Computed values

HSE06 run on hexagonal molybdenum ditelluride, fluorine at the tellurium position finished: zero phonon line (electron capture at charge +1) = 0.68 eV, relaxation energy (electron capture at charge +1) = 0.31 eV, mean phonon energy (electron capture at charge +1) = 13 meV, lower bound on the Huang Rhys factor (electron capture at charge +1) = 23.6, classical barrier to nonradiative capture (electron capture at charge +1) = 0.11 eV, emission peak if radiative (electron capture at charge +1) = 0.37 eV
r²SCAN with HSE06 band edges run on CaFe2O4-type strontium yttrium oxide, strontium-on-yttrium antisite defect, 4c site (0.08, 0.25, 0.39) (remark: further charges may be stable) finished: zero phonon line (electron capture at charge 0) = 4.26 eV, relaxation energy (electron capture at charge 0) = 0.97 eV, mean phonon energy (electron capture at charge 0) = 50 meV, lower bound on the Huang Rhys factor (electron capture at charge 0) = 19.5, classical barrier to nonradiative capture (electron capture at charge 0) = 2.79 eV, emission peak if radiative (electron capture at charge 0) = 3.29 eV